DFT results

## substrate-free ZrO₂ film with a thickness of 6 cation layers, cut parallel to the (001) plane of the polar Pca21 crystal, c as the polar axis, each termination takes up 1 NH₃ per cell of area 27 Å², terminations named for their as-cleaved polarity
HSE06 on r²SCAN+rVV10 geometries results
remark: not checked against measurements; the film left that phase as it relaxed, and what it became depends on the search; rough, as the bare film leaves this phase
energy change from the bare film (per NH3 taken up, negative if favorable): -0.856 eV

## amorphous In-Ga oxide (In:Ga = 1:1), O atom (bonded to 2 In and 1 Ga; 2.62 Å from the defect) at interstitial H (charge -1; as H on metal; nearest metals In at 1.8 Å, In at 2.0 Å, Ga at 3.1 Å, Ga at 3.5 Å and Ga at 3.7 Å)
HSE06 on r²SCAN geometries results
remark: such values missed their lab check; a learned potential made the glass; usually not the lowest form at this charge
quadrupole coupling C_Q of ¹⁷O: 4.68 MHz

## non-crystalline In₂O₃, O atom (bonded to 3 In; 2.57 Å from the defect) at an O vacancy holding two H (charge 0; as two H on metals; the missing O was bonded to 4 In; nearest metals In at 2.0 Å, In at 2.2 Å, In at 2.3 Å, In at 2.4 Å and In at 3.3 Å)
HSE06 on r²SCAN geometries results
remark: such values missed their lab check; a learned potential made the glass
quadrupole coupling C_Q of ¹⁷O: 6.16 MHz

## amorphous Al₂O₃ layer on a bixbyite-structured In₂O₃(001) substrate, O atom (bonded to 1 W at 1.76 Å and 1 In at 2.25 Å with an angle of 146°; bonded to the added W; 0.6 Å into the bixbyite In2O3 from the interface) at W on In's site with added H (charge +4; at the interface) in a stack
HSE06 ΔSCF results
remark: atoms' shifts narrowly missed their lab check; one small model of the interface; includes a wider rearrangement of the stack
core-level O 1s binding-energy shift (relative to the mean line inside the bixbyite In2O3 without the defect): 2.61 eV

## O vacancy with added NH near the interface of nitrided SiO2 on the polar faces of 4H-SiC, d = 0.9 Å into nitrided a-SiO₂, interface 1 (4H-SiC Si face, (0001))
r²SCAN results
remark: one site in one model; the passivant doesn't stay bonded at the defect; includes a wider rearrangement of the stack; its rebonding leaves an atom further out short of a bond; the same calculation in HSE06 missed its lab check
transition level above valence band of 4H-SiC (+2/0): 0.47 eV

## m-hafnium dioxide, Nb-on-Hf substitution complexed with a C-on-O substitution, charge -2, spin 1/2, on the O site with 4 Hf at a mean 2.20 Å, about C1 symmetry, nucleus: Hf with 6 O at 2.08 to 2.29 Å and 1 C at 2.17 Å, 3.88 Å from the atom with the most spin
HSE06 results
remark: hardly checked against measurements for such a metal; the isotropic part lacks core polarization
isotropic ¹⁷⁷Hf hyperfine coupling a: 9.51 MHz
axial ¹⁷⁷Hf hyperfine coupling b (A∥ = a + 2b): 0.66 MHz

## amorphous ZrF4, reaction Zr* + PMe3(g) → Zr(PMe3)* at a top Zr atom (originally bonded to 6 F), 1.39 nm² cell
ωB97M-V//r²SCAN+rVV10 results
remark: not checked against measurements; one site of one small amorphous model
reaction energy of the ligand's uptake: -1.42 eV

## Rh(EtCp)(CO)2 adsorbed on Rh(111) precovered with 1.3 (EtCp) per nm², periodic surface cell of 1.57 square nanometres
rev-vdW-DF2 results
shortest bond from adsorbate Rh to surface Rh: 2.68 Å
shortest bond from adsorbate C to surface Rh: 1.92 Å
longest C-C bond length within the adsorbate: 1.53 Å
longest Rh-C bond length within the adsorbate: 2.34 Å
C-O bond length within the adsorbate: 1.19 Å